DFT results

Pt2PdSi [Cmcm], (130) surface
functional: DFT-r2SCAN
surface energy: 1.52 J/m²

KCu2S3 [Cmcm], (111) slab
functional: DFT-r2SCAN
surface energy: 0.33 J/m²

MoZn7 [Fm-3m], (110) slab
functional: DFT-r2SCAN
surface energy: 1.36 J/m²

Zr8O2N [P-3m1], (10-11) slab
functional: DFT-r2SCAN
surface energy: 1.70 J/m²

Ta5Mo4Fe [R-3m], (11-20) slab
functional: DFT-r2SCAN
surface energy: 2.84 J/m²

In2SiSe [I-42d], (211) slab
functional: r2SCAN+rVV10
surface energy: 0.71 J/m²

KNd2CuS4 [Cmcm], (011) surface
functional: r2SCAN+rVV10
surface energy: 0.77 J/m²

Y2InGaGe [Pmc21], (021) slab
functional: DFT-r2SCAN
surface energy: 1.13 J/m²

Mn2Co3Al [Cmmm], (110) slab
functional: RPBE
surface energy: 2.35 J/m²

Tb2PdAg [P4/mmm], (102) slab
functional: DFT-r2SCAN
surface energy: 1.02 J/m²

Ta3Pd2 [I4/mmm], (001) surface
functional: DFT-r2SCAN
surface energy: 1.83 J/m²

Rb3MnBr5 [I4/mcm], (101) slab
functional: DFT-r2SCAN
surface energy: 0.16 J/m²

orthorhombic perovskite SrNbO3, (121) slab
functional: r2SCAN+rVV10
surface energy: 1.69 J/m²

RuTaO4 [I41md], (110) slab
functional: DFT-r2SCAN
surface energy: 1.53 J/m²

Ti2VO4 [Fdd2], (210) surface
functional: r2SCAN+U+rVV10
surface energy: 1.73 J/m²

Zr9C4O2 [C2/m], (20-3) surface
functional: DFT-r2SCAN
surface energy: 2.02 J/m²